Computed values

Within r2SCAN+rVV10, C18H28CuF2N4O6 (space group P-1) is found to have a n(N 2p) per atom summed over filled states of 4.1, a centroid of the occupied N 2p PDOS (E<sub>VBM</sub> = 0) of -6.12 eV, a n(H 1s) per atom summed over filled states of 0.6, a centroid of the occupied H 1s PDOS (E<sub>VBM</sub> = 0) of -6.93 eV, a n(Cu 3d) per atom summed over filled states of 9.3 and a centroid of the occupied Cu 3d PDOS (E<sub>VBM</sub> = 0) of -2.13 eV.
Rb<sub>2</sub>TbHoTe<sub>4</sub> (space group P2/m, No. 10) was studied in r2SCAN+rVV10, where its n(Te 5p) per atom summed over filled states equals 4.8 and its centroid of the occupied Te 5p PDOS (E<sub>VBM</sub> = 0) equals -1.71 eV.
Rb<sub>7</sub>Th<sub>2</sub>P<sub>6</sub>Se<sub>21</sub> (space group P-1, No. 2) was studied in r2SCAN+rVV10, where its n(Rb 4p) per atom summed over filled states equals 6.0, its centroid of the occupied Rb 4p PDOS (E<sub>VBM</sub> = 0) equals -10.46 eV, its n(Th 6d) per atom summed over filled states equals 2.3, its n(Th 5f) per atom summed over filled states equals 0.6, its centroid of the occupied Th 5f PDOS (E<sub>VBM</sub> = 0) equals -1.42 eV and its n(P 3p) per atom summed over filled states equals 3.0.
Pd<sub>7</sub>Pt<sub>2</sub>In<sub>3</sub> (space group Fmmm, No. 69) was studied in DFT (r2SCAN), where its n(Pd 4d) per atom summed over filled states equals 9.4, its normalized first moment of the occupied Pd 4d projected density of states about E<sub>F</sub> equals -2.66 eV, its n(Pt 5d) per atom summed over filled states equals 9.1, its normalized first moment of the occupied Pt 5d projected density of states about E<sub>F</sub> equals -2.70 eV, its n(In 5s) per atom summed over filled states equals 1.1 and its normalized first moment of the occupied In 5s projected density of states about E<sub>F</sub> equals -6.30 eV.
La<sub>3</sub>Au<sub>4</sub>In<sub>7</sub> (space group C2/m, No. 12) was studied in DFT (r2SCAN), where its n(In 5s) per atom summed over filled states equals 1.2, its normalized first moment of the occupied In 5s projected density of states about E<sub>F</sub> equals -5.69 eV, its n(In 5p) per atom summed over filled states equals 2.1 and its normalized first moment of the occupied In 5p projected density of states about E<sub>F</sub> equals -2.91 eV.
Within DFT (r2SCAN), Pd<sub>6</sub>InAs (space group P4/mmm, No. 123) is found to have a n(As 4s) per atom summed over filled states of 1.7, a normalized first moment of the occupied As 4s projected density of states about E<sub>F</sub> of -11.33 eV, a n(As 4p) per atom summed over filled states of 3.2 and a normalized first moment of the occupied As 4p projected density of states about E<sub>F</sub> of -4.97 eV.
C<sub>7</sub>H<sub>5</sub>FN<sub>3</sub>S<sub>4</sub> (space group P-42<sub>1</sub>m, No. 113) was studied in r2SCAN+rVV10, where its n(C 2p) per atom summed over filled states equals 2.4, its centroid of the occupied C 2p PDOS (E<sub>VBM</sub> = 0) equals -6.96 eV, its n(H 1s) per atom summed over filled states equals 0.6, its centroid of the occupied H 1s PDOS (E<sub>VBM</sub> = 0) equals -6.43 eV, its n(N 2p) per atom summed over filled states equals 3.2 and its centroid of the occupied N 2p PDOS (E<sub>VBM</sub> = 0) equals -5.62 eV.
CaCd<sub>4</sub>F<sub>10</sub> (space group I4/mmm, No. 139) was studied in DFT (r2SCAN), where its n(Cd 4d) per atom summed over filled states equals 10, its centroid of the occupied Cd 4d PDOS (E<sub>VBM</sub> = 0) equals -4.61 eV, its n(F 2p) per atom summed over filled states equals 5.8 and its centroid of the occupied F 2p PDOS (E<sub>VBM</sub> = 0) equals -1.59 eV.
In<sub>3</sub>Ga<sub>8</sub>Sn (space group P3m1, No. 156) was studied in DFT (r2SCAN), where its n(In 5s) per atom summed over filled states equals 1.3, its normalized first moment of the occupied In 5s projected density of states about E<sub>F</sub> equals -3.98 eV, its n(In 5p) per atom summed over filled states equals 1.5, its normalized first moment of the occupied In 5p projected density of states about E<sub>F</sub> equals -4.16 eV, its n(Ga 4s) per atom summed over filled states equals 1.3 and its normalized first moment of the occupied Ga 4s projected density of states about E<sub>F</sub> equals -5.29 eV.
TlCu<sub>2</sub>MoCl<sub>8</sub> (space group P-1, No. 2) was studied in r2SCAN+U+rVV10, where its n(Tl 6s) per atom summed over filled states equals 2.0, its centroid of the occupied Tl 6s PDOS (E<sub>VBM</sub> = 0) equals -3.77 eV, its n(Tl 6p) per atom summed over filled states equals 0.7, its n(Cu 3d) per atom summed over filled states equals 9.6, its centroid of the occupied Cu 3d PDOS (E<sub>VBM</sub> = 0) equals -1.60 eV and its n(Mo 4d) per atom summed over filled states equals 4.4.
Within DFT (r2SCAN), MoMnIr2 (space group P4/mmm) is found to have a n(Mo 4d) per atom summed over filled states of 5.2, a normalized first moment of the occupied Mo 4d projected density of states about E<sub>F</sub> of -3.32 eV, a n(Mn 3d) per atom summed over filled states of 5.7, a normalized first moment of the occupied Mn 3d projected density of states about E<sub>F</sub> of -2.71 eV, a n(Ir 5d) per atom summed over filled states of 7.9 and a normalized first moment of the occupied Ir 5d projected density of states about E<sub>F</sub> of -3.65 eV.
Within DFT (r2SCAN), Cu<sub>9</sub>Ag (space group Cmmm, No. 65) is found to have a n(Cu 3d) per atom summed over filled states of 9.8, a normalized first moment of the occupied Cu 3d projected density of states about E<sub>F</sub> of -2.94 eV, a n(Ag 4d) per atom summed over filled states of 9.8 and a normalized first moment of the occupied Ag 4d projected density of states about E<sub>F</sub> of -5.48 eV.
Within r2SCAN+rVV10, C<sub>5</sub>H<sub>3</sub>CuN<sub>5</sub>O<sub>2</sub> (space group C2/c, No. 15) is found to have a n(N 2p) per atom summed over filled states of 3.2, a centroid of the occupied N 2p PDOS (E<sub>VBM</sub> = 0) of -5.61 eV, a n(H 1s) per atom summed over filled states of 0.6 and a centroid of the occupied H 1s PDOS (E<sub>VBM</sub> = 0) of -6.97 eV.
Within r2SCAN+rVV10, C<sub>10</sub>H<sub>14</sub>Cl<sub>4</sub> (space group P2<sub>1</sub>, No. 4) is found to have a n(C 2p) per atom summed over filled states of 3.1, a n(H 1s) per atom summed over filled states of 0.7, a centroid of the occupied H 1s PDOS (E<sub>VBM</sub> = 0) of -4.89 eV, a n(Cl 3p) per atom summed over filled states of 5.2 and a centroid of the occupied Cl 3p PDOS (E<sub>VBM</sub> = 0) of -2.13 eV.
Within DFT (r2SCAN), Ca2Pt3CuAl4 (space group P-4m2) is found to have a n(Pt 5d) per atom summed over filled states of 9.2, a normalized first moment of the occupied Pt 5d projected density of states about E<sub>F</sub> of -3.95 eV, a n(Cu 3d) per atom summed over filled states of 9.8, a normalized first moment of the occupied Cu 3d projected density of states about E<sub>F</sub> of -3.44 eV, a n(Al 3p) per atom summed over filled states of 2.4 and a normalized first moment of the occupied Al 3p projected density of states about E<sub>F</sub> of -3.36 eV.
C<sub>9</sub>H<sub>13</sub>FN<sub>6</sub>O<sub>3</sub> (space group P-1, No. 2) was studied in r2SCAN+rVV10, where its n(C 2p) per atom summed over filled states equals 2.3, its centroid of the occupied C 2p PDOS (E<sub>VBM</sub> = 0) equals -5.78 eV, its n(H 1s) per atom summed over filled states equals 0.5, its centroid of the occupied H 1s PDOS (E<sub>VBM</sub> = 0) equals -6.79 eV, its n(O 2p) per atom summed over filled states equals 4.8 and its centroid of the occupied O 2p PDOS (E<sub>VBM</sub> = 0) equals -3.66 eV.